Calculated properties

Q: What does PBEsol give for TaSi₅C₃Ge₃ (#6)?
A: The avg. 1NN shell distance (Ta site) is 2.156 angstrom.

Q: What does PBE give for Ta2WPtSi4 (Pm)?
A: The avg. 1NN shell distance (Ta site) is 2.805 angstrom.